Formula & Case & Method & Remark & Result \\
\hline
zinc-blende ZnS & diffusion of interstitial Ge, path: the lowest for long-range travel, charge 0 & r2SCAN & not checked against measurements & migration barrier 0.62 eV \\
thermal ALD of Ni on Ni(111) using Ni(dmap)2 followed by SiH$_{4}$ & doses: 10 Pa for 2 s then 100 Pa for 10 s, with 5 s purges, dmap: 1-dimethylamino-2-propoxide & a mean-field microkinetic model on r²SCAN+rVV10//rev-vdW-DF2 (worse than guessing on published processes) & this model missed its lab check; the model has no sink for the precursor's carbon, so any that stays limits growth; no growth of Ni, with solid SiO2 favoured; that may be false, as this functional puts deposition too far uphill & net Ni deposition per ALD cycle at 100 °C 0.00 atoms/nm² \\
BBr$_{3}$ + PH$_{3}$ → BBr$_{2}$PH$_{2}$ + HBr (gas-phase protonolysis) & - & ωB97X-D3(BJ) & - & R_B–Br (reacting bond in reactant 1) 1.89 Å; Mayer bond order of the first reactant's reacting boron–bromine bond 1.38; B partial charge in the first reactant (Hirshfeld scheme) 0.09 e; reacting H-P bond distance in reactant 2 1.42 Å; Mayer bond order in reactant 2 of the H–P bond involved in the reaction 0.98 \\
otherwise H-covered Ge(001)-2×1 & reaction I* + H* → HI(g) (recombinative desorption) at neighbouring atoms of two dimers in one row (Ge-I and Ge-H), 2.56 nm² cell & HSE06-D3(BJ)//r²SCAN+rVV10 with a ωB97M-V cluster correction & not checked against measurements & ΔE$_{rxn}$ (separated products) 2.81 eV \\